{"compound": "amorphous InGaZnO4 of low density (5.24 g/cm³)", "system": "O atom (bonded to 2 In and 1 Ga; 3.12 Å from the defect) at interstitial H (charge -1; as H on metal; nearest metals Zn at 1.6 Å, Zn at 1.7 Å, Ga at 3.0 Å, In at 3.1 Å and Zn at 3.1 Å)", "method": "LAK on r²SCAN geometries", "remark": "such values missed their lab check; a learned potential made the glass; usually not the lowest form at this charge; includes a lasting rearrangement of the glass; the sign means little, as η is near 1", "¹⁷O QCC (C_Q) [MHz]": 4.07}